First-principles data

With rev-vdW-DF2, we obtain for PdSe4Sn in C2/m a shear modulus (VRH average) of 19.37 GPa, an isotropic Young's modulus in the Voigt–Reuss–Hill (VRH) scheme of 50.60 GPa and a VRH Poisson's ratio of 0.306.

Calculations on Sn2Si2CGe3 in Pmm2 with PET-OMat-S (machine-learned potential) yield a shear modulus (VRH average) of 34.35 GPa, an isotropic Young's modulus in the Voigt–Reuss–Hill (VRH) scheme of 88.45 GPa, a VRH Poisson's ratio of 0.287, a theoretical Vickers hardness (Hv, empirical model) of 5.187 GPa, a vL (polycrystal) of 4.822 km s⁻¹ and a S-wave velocity of the polycrystalline material of 2.634 km s⁻¹.